First-principles data

Al₂GaTi in I4/mmm by r2SCAN → bulk modulus B 115 GPa
pyrochlore Ti₂Lu₂O₇ by PBEsol → bulk modulus B 205 GPa
MoTlBr₄ in P2₁/c by r2SCAN → bulk modulus B 13 GPa
Ga₂Ni₅Te₂ in P3̄m1 by r2SCAN → bulk modulus B 56 GPa
Mg4Se3S in R-3m by r2SCAN+rVV10 → bulk modulus B 71 GPa
SnAg₃ in Pm3̄m by r2SCAN+rVV10 → bulk modulus B 96 GPa
double perovskite TaInBa₂O₆ by r2SCAN → bulk modulus B 160 GPa
WSiC₂ in P6₃/mmc by r2SCAN → bulk modulus B 339 GPa
SnPt₂Zn₂O₈ in Cmc2₁ by r2SCAN → bulk modulus B 150 GPa
Zn₂CdRb₂Se₄ in Ibam by r2SCAN → bulk modulus B 24 GPa
Mg₃Na₂F₈ in C2/m by r2SCAN+rVV10 → bulk modulus B 58 GPa
Mg13Ag12Al4Ge16 in I-43m by PBEsol → bulk modulus B 61 GPa
TiLuLaBaO₆ in Pc by r2SCAN → bulk modulus B 161 GPa
Re₄MoB₃ in Cmcm by r2SCAN → bulk modulus B 365 GPa
Nb₄Ta₂Hf in I4/mmm by r2SCAN → bulk modulus B 163 GPa
Ge4W3N9 in P-6m2 by r2SCAN → bulk modulus B 109 GPa
BeMgSe₂ in Pna2₁ by r2SCAN+rVV10 → bulk modulus B 64 GPa
Sc3Au3Sb4 in I-43d by r2SCAN → bulk modulus B 90 GPa
CeBa₂O₄ in P6̄2m by r2SCAN → bulk modulus B 93 GPa
Ir₂Hf₃Dy in Pmc2₁ by r2SCAN → bulk modulus B 134 GPa
Mo₃TiN₄ in Fmm2 by r2SCAN → bulk modulus B 356 GPa
ReBe3 in Pm-3m by PBEsol → bulk modulus B 199 GPa
Ta₅CN₄ in Amm2 by r2SCAN → bulk modulus B 347 GPa
CaIr4B4 in P42/n by PBEsol → bulk modulus B 242 GPa